The (11-20) surface of C1 Ge3 V5 in P6_3/mcm was studied in r2SCAN, where its γ_surf equals 1.90 J/m².
Sc1 Zr3 in P6_3/mmc was studied in linear response in r²SCAN, where its electron-phonon coupling constant λ (r2SCAN) equals 0.44.
Ga3SiCN3 in Pm was studied in Boltzmann equation in r²SCAN, where its coherence fraction κC/(κP + κC) at 300 K from r2SCAN BTE calculations equals 0.06 %, its κL anisotropy (max/min) at 300 K from the r²SCAN phonon BTE equals 1.26, its worst-direction phonon thermal conductivity kph at 300 K (Boltzmann transport, r2SCAN) equals 120.88 W/(m K), its mean relative phonon linewidth at 300 K (BTE, r2SCAN) equals 0.29 % and its average κL (r2SCAN, 300 K) equals 133.3 W/(m K).
Within r²SCANh, Nb2 O11 Sr6 in P1 (remark: without LO-TO splitting) is found to have a highest optical phonon frequency at Γ of 792 1/cm.
Within r2SCAN, LuCu4Al8 in I4/mmm is found to have a mean atomic volume of 14.7 Å^3/atom.
N3 Ti2 Y1 in P-3m1 was studied in r2SCAN, where its ρ(300 K) for 8 nm × 8 nm wire (r2SCAN, SOC-corrected where applicable) equals 46.2 μΩ-cm, its electron transport relaxation time τtr at 300 K (Drude model, r2SCAN, incl. any SOC correction) equals 5.9 fs, its Ziman resistivity ρe-ph at T = 77 K (r²SCAN plus SOC correction, if any) equals 3.41 μΩ-cm, its plasma frequency ωp (r²SCAN, with any spin-orbit correction) equals 5.00 eV, its d ln ρe-ph/dT at T = 300 K (r2SCAN, SOC-corrected where applicable) equals 0.425 % per K and its electrical resistivity anisotropy ratio (max/min) equals 1.05.
MnCN2 in R-3m was studied in HSE06, on the structure from r²SCAN, of the electrons alone, at long wavelengths, where its birefringence magnitude equals 0.740 and its real part of the refractive index equals 2.095.
Ga1 Na1 Te2 in I4/mcm was studied in r2SCAN, where its clamped-ion permittivity ε∞ computed with the r2SCAN functional equals 7.97.
Within HSE06, Cu1 Hf1 Rb1 Te3 in Pnma is found to have a calculated minimum direct energy gap of 0.59 eV, a calculated band gap in the presence of spin-orbit coupling of 0.39 eV, a density of 6.29 g/cc and an energy relative to competing phases of 12 meV atom⁻¹.
Within r²SCAN+rVV10, S1 Sb1 Te1 in C2/m is found to have a bulk modulus B of 26 GPa.
chalcopyrite BeSnAs2 in I-42d (temperature: 300) was studied in Boltzmann equation in PBEsol, where its PBEsol-BTE ⟨κ_lat⟩ at 300 K equals 23.01 W/(m K), its phonon thermal conductivity κph in the direction where it is lowest, from the Boltzmann equation with the PBEsol functional at 300 K equals 20.58 W/(m K), its ratio of κph in the most conductive direction to that in the least conductive (300 K, Boltzmann equation, PBEsol) equals 1.18, its phonon ⟨Γ/ω⟩ at 300 K (PBEsol, BTE) equals 0.33 % and its coherence fraction κC/κL at 300 K (PBEsol, BTE) equals 0.40 %.
Hf1 Rh1 Sn1 in P-62c was studied in r2SCAN, where its formation energy equals -0.77 eV atom⁻¹.
Mg3 O4 V1 in Pm-3m was studied in r²SCAN+U, where its calculated minimum direct energy gap equals 2.67 eV.
Ge2 Mo1 O6 in C2/c was studied in r²SCAN+U+rVV10, where its mean atomic volume equals 13.0 Å^3/atom.
Within r²SCAN with independent particles and G0W0's gap, CaFe2O4-type strontium indate (gap: G0W0, wavelength: 589, thickness: 500) is found to have a spread in the absorption edge across light polarizations of 0.23 eV, an α(589 nm) of 0.00 per μm, a maximum theoretical power conversion efficiency (PCE) of a solar absorber layer 500 nm thick of 0.0 %, a high-frequency dielectric constant ε∞ in the independent-particle approximation of 3.77 and an Abbe no. of 36.0.
S1 Sc1 Se1 in C2/m was studied in G0W0@r²SCAN, where its onset energy of fast electron-initiated impact ionization (G0W0) equals 4.66 eV, its calculated Eg (G0W0, as used in the ionization rates) equals 2.03 eV, its onset energy of fast impact ionization for holes (G0W0) equals 4.3 eV and its G0W0 electron lifetime at 15 eV above the CBM equals 0.43 fs.
As1 Ge2 P3 Zn2 in C2 was studied in HSE06, where its calculated energy gap equals 1.84 eV.
Within r2SCAN, Ge1 K2 O15 Si6 in Cc is found to have a shear modulus μ of 42 GPa and a Young modulus of 99 GPa.
Within r²SCANh, Dy1 N1 O4 in Aem2 is found to have a mean atomic volume of 12.6 Å^3/atom.
Ba1 Co1 F1 O4 P1 in P2_12_12_1 was studied in r²SCAN+U, where its calculated energy gap equals 3.66 eV.
Within r²SCAN+rVV10, the (100) surface of Au1 Ga1 S3 Zn1 in P1 (remark: may be polar) is found to have a γ_surf of 0.61 J/m².
Ga2Si2O7 in P21/c was studied in HSE06, where its highest principal lattice thermal conductivity at 300 K from the Peierls–Boltzmann equation with the HSE06 hybrid functional equals 11.04 W/(m K).
Aurivillius-phase lead bismuth niobate in Cmc2_1 was studied in r2SCAN, where its density equals 8.04 g/cc, its energy relative to competing phases equals 0 meV atom⁻¹ and its cohesive energy per atom equals 5.43 eV atom⁻¹.
K1 Nb1 Se2 in P6_3/mmc was studied in r²SCAN+rVV10, where its maximum directional lattice thermal conductivity at 300 K from the Boltzmann transport equation with r2SCAN equals 9.55 W/(m K).
La4 Mg1 in I4/mmm was studied in r2SCAN, where its mean atomic volume equals 35.8 Å^3/atom.
C4N6 in Cmce was studied in r2SCAN, where its bulk modulus B equals 6 GPa.
Ca1 Cr1 O6 Te1 in Cc was studied in r²SCAN+U, where its mean atomic volume equals 12.5 Å^3/atom.
Ag1 Li8 in I4/mmm (spin-orbit: if heavy) was studied in isotropic Eliashberg theory in r²SCAN, where its Tc (iso. Eliashberg, r2SCAN, incl. any SOC correction) equals 0.5 K.
Within r²SCAN+rVV10, As2 O6 Rb2 Sn1 in R-3m is found to have a density of 5.08 g/cc, an energy relative to competing phases of -8 meV atom⁻¹ and a cohesive energy per atom of 4.34 eV atom⁻¹.
Within r2SCAN, Mg1 Pd6 Tl1 in Fm-3m is found to have a shear modulus μ of 29 GPa and a Young modulus of 82 GPa.
Bi4 La5 Te1 in Immm was studied in r²SCAN+rVV10, where its shear modulus μ equals 31 GPa and its Young modulus equals 78 GPa.
O8 Rb2 V3 in P4bm was studied in r²SCAN+DMFT at 600 K with no U on the anions, paramagnetic, at long wavelengths, where its DMFT refractive index n in the long-wavelength limit equals 2.019.